GGA-PBEsol predicts that Mg2B (P-3m1) has a volume of 15.7 Å^3/atom.
SOGGA predicts that Na4Ni3Pd3 (Cm) has a calculated bandgap of 0.00 eV.
optB88-vdW gives AlSnS2 (R-3m) a density of states within about 0.2 eV of the Fermi energy of 0.178 states/eV per atom and an average band velocity magnitude at E_F of 8.494 10⁵ m/s.
GGA-PBEsol predicts that MgAl2Se4 (I-42m) has a volume of 24.7 Å^3/atom.
HSE gives Ir7Cu (Fm-3m) (remark: doubtful: it includes the strain energy of another functional's geometry) a formation energy per atom of 0.08 eV atom⁻¹.
HSE predicts that Sr2LaFeO6 (Fm-3m) (remark: not the ground state; doubtful: two programs disagree under PBEsol) has a lowest Γ-point phonon frequency excluding acoustic modes (imaginary reported as negative) of -158.2 1/cm.
PET-OMat-S (machine-learned potential) gives Y3ScC2Te2 (P3m1) a c44 of 64.88 GPa, a Voigt-Reuss-Hill Poisson ratio ν_VRH of 0.227, a polycrystalline longitudinal sound velocity of 5.393 km s⁻¹, a S-wave velocity of the polycrystalline material of 3.204 km s⁻¹ and a θ_D from the mean sound velocity of 380.7 K.
HSE gives YV2Sn2 (I4/mmm) a calculated bandgap of 0.00 eV.
r²SCAN gives Y2InSn (Amm2) a room-temperature resistivity of 36.3 μΩ-cm.
MACE-MPA-0+D3(BJ) (machine-learned potential) gives TeCl3 (Cm) (at 2 GPa) a volume of 27.6 Å^3/atom.
GGA-PBEsol predicts that Hf6NiPt (Pm-3) has a density of states within about 0.2 eV of the Fermi energy of 1.134 states/eV per atom.
r²SCAN gives Li2Ge2AsP (Pm) a highest Γ-point phonon frequency of the simulation cell of 354.0 1/cm.
HSE predicts that AuTlBr4 (C2/m) ((010) plane strained biaxially by -2.25%, remaining dimensions unchanged) has a calculated smallest direct gap of 1.502 eV.
r²SCAN predicts that NaLiCdO2 (P3m1) (-1.5% biaxial strain in the (11-20) plane) (remark: without LO-TO splitting) has a highest Γ-point phonon frequency of 509 1/cm.
HSE predicts that Ca2NiPd (Fm-3m) (in the Ca2PtPd lattice) (remark: doubtful) has a highest spin moment of any atom of 0.611 μB.
GGA-PBEsol gives Au2AgSb2Sn (P-4m2) a volume of 23.7 Å^3/atom.